Mg2ZrO3 in P63/mmc, #194
functional: r2SCAN
crystallographic density Dx: 4.92 g cm⁻³
signed distance to the hull of all other phases (positive above): 266 meV atom⁻¹
cohesive energy Ec: 5.62 eV/atom

GaV2O6 in P21/c
functional: r2SCAN
mean atomic volume: 10 Å3/atom

NiCoSnS4 in P3m1
functional: r2SCAN+rVV10
maximum atomic magnetic moment μ_max: 1.73 Bohr magnetons
magnetization: 0.00 T
abs(P(EF)): 0.00 %
E(lowest non-FM order) − E(FM): -100 meV per magnetic atom

silica (SiO2) in I-43m, #217
functional: HSE06
calculated bandgap: 7.6 eV
experimental value: SiO2 (phase not stated): band gap = 9.0 eV (300 K)

Sn12Ge5 in Fd-3m, #227, NM calculation
functional: r2SCAN
crystallographic density Dx: 4.85 g cm⁻³
cohesive energy Ec: 3.37 eV/atom

Ag2IrWO6 in R-3, #148
functional: r2SCAN
crystallographic density Dx: 9.95 g cm⁻³
signed distance to the hull of all other phases (positive above): 131 meV atom⁻¹
cohesive energy Ec: 4.93 eV/atom
Fermi-level density of states: 0.30 per eV per atom

Gd3O4 in I4/mmm, #139
functional: r2SCAN
crystallographic density Dx: 8.15 g cm⁻³
signed distance to the hull of all other phases (positive above): 277 meV atom⁻¹
cohesive energy Ec: 6.61 eV/atom
Fermi-level density of states: 0.19 per eV per atom

rutile-type cobalt fluoride
functional: r2SCAN+U
K0: 115 GPa
experimental value: bulk modulus = 102 GPa

Al2HfN3 in P63mc, #186
functional: r2SCAN
mean atomic volume: 11 Å3/atom

Cs2CeO3 in Cmc21, #36
functional: r2SCAN+rVV10
formation enthalpy: -2.6 eV/atom

BaFe2Ge2 in I4/mmm, #139
functional: r2SCAN
maximum atomic magnetic moment μ_max: 2.77 Bohr magnetons
magnetization: 0.00 T
abs(P(EF)): 0.00 %
E(lowest non-FM order) − E(FM): -97 meV per magnetic atom

Zr8MnRu3O2 (20-25) surface in R-3m, #166
functional: r2SCAN
γ_surf: 2.0 J/m^2